According to r2SCAN ΔSCF on r2SCAN+rVV10 geometries, a surface Ru atom (bonded to 6 Al and 4 Ru, and to C of the adsorbate; 0.1 Å above the adsorbate-free surface's top heavy atom) beside intact adsorbed NiCp2 on bare, unpassivated (110) RuAl (adsorbate coverage of 1.00 per nm²) (remark: its lab check passed, but had no case like this; partly dissociated, with a bond stretched by over 18%) has a Ru 3d5/2 binding energy shift relative to the substrate peak of 0.09 eV, an initial-state term of ΔE_B(Ru 3d5/2) relative to the substrate line of 0.21 eV and a final-state (screening) contribution to the Ru 3d5/2 binding energy shift from the substrate line of -0.12 eV.